Calculated properties

Task: estimate the rev-vdW-DF2 result for atomic H on the Si-terminated C49-TiSi2(021) surface (axes a < c < b, 1.2 H atoms/nm², most stable site) (remark: the real surface would probably be partly covered by its own adatoms).
Answer: maximal displacement magnitude among host atoms 0.21 Å and E_strain(host) 0.10 eV

Task: estimate the rev-vdW-DF2 result for Si-terminated PtSi(011) with subsurface interstitial N (b < a < c setting, N coverage 1.3 nm⁻², lowest-energy site ≤ 2.37 Å deep) (remark: a whole plane shifted sideways, so it may depend on the slab's size).
Answer: maximal displacement magnitude among host atoms 0.53 Å and E_strain(host) 1.82 eV